{"compound": "trigonal GeAs4Te7", "space_group": "P-3m1, no. 164", "method": "r²SCAN+rVV10 shifted to the HSE06 gap", "calculated absorption edge offset above Eg [eV]": 0.10, "direct absorption edge (α = 10 μm⁻¹) [eV]": 0.78, "optical absorption coefficient for vertical transitions at a wavelength of 589 nm [per μm]": 140, "ideal solar cell efficiency for a 0.5 μm thick absorber with direct absorption only [%]": 14.5}
{"compound": "monoclinic ZrTi2NiPd3As4", "space_group": "Pm, no. 6", "method": "r2SCAN", "4d-projected electron count per Zr site in the occupied bands": 3.0, "normalized first moment of the occupied Zr 4d projected density of states about EF [eV]": -3.09, "3d-projected electron count per Ti site in the occupied bands": 2.9, "normalized first moment of the occupied Ti 3d projected density of states about EF [eV]": -2.24, "3d-projected electron count per Ni site in the occupied bands": 8.9, "normalized first moment of the occupied Ni 3d projected density of states about EF [eV]": -2.16}
{"compound": "orthorhombic intermetallic La8Ga2Al", "space_group": "Immm, no. 71", "method": "r2SCAN", "ħω_p (intraband, unscreened) [eV]": 2.46, "minimum Drude plasma frequency over polarization directions [eV]": 2.36, "lowest plasmon energy ħω_pl [eV]": 10.87, "LSPR quality factor −ε′/ε″ (λ = 633 nm)": 0.42, "solar energy absorption of an opaque layer [%]": 33, "luminous transmittance T_lum for a 10 nm thin film [%]": 19}
{"compound": "monoclinic Co3NiB4 (cobalt nickel boride)", "space_group": "Pm, no. 6", "method": "r2SCAN", "volume-normalised absorption cross-section of a small spherical particle in water over 400–700 nm [μm²/μm³]": 17, "volume-normalised absorption cross-section of a small spherical particle in water over 700–1350 nm [μm²/μm³]": 3.4}
{"compound": "PtCu5", "space_group": "Cm", "method": "r2SCAN", "ε2 at 3 eV excluding the intraband (Drude) term": 9.5, "ε2 at 5 eV excluding the intraband (Drude) term": 4.9}
{"compound": "orthorhombic ammonium aluminum carbonate hydroxide", "space_group": "Pnma, no. 62", "method": "r²SCAN+rVV10", "mean atoms-in-molecules (AIM) basin volume for N [Å³]": 15.6, "mean atoms-in-molecules (AIM) basin volume for H [Å³]": 2.1, "mean atoms-in-molecules (AIM) basin volume for Al [Å³]": 3.2, "mean atoms-in-molecules (AIM) basin volume for C [Å³]": 3.2, "mean atoms-in-molecules (AIM) basin volume for O [Å³]": 14.9}
{"compound": "trigonal KLaPuBr6 (potassium lanthanum plutonium bromide)", "space_group": "P-31c, no. 163", "method": "r²SCAN+U", "closest La–Br contact distance [Å]": 2.96, "closest Pu–Br contact distance [Å]": 3.02, "closest K–Br contact distance [Å]": 3.32}
{"compound": "monoclinic CoMnSc2O6 (cobalt manganese scandium oxide)", "space_group": "P2_1/c, no. 14", "method": "r²SCAN+U", "rate of change of the band gap with pressure [meV/GPa]": 15.0, "calculated hydrostatic deformation potential of the gap (dE_g/dlnV) [eV]": -2.67, "calculated aV (lowest direct gap) [eV]": -3.49, "d ln μ/d ln V of the magnetic moment μ": 0.18, "bulk modulus [GPa]": 178}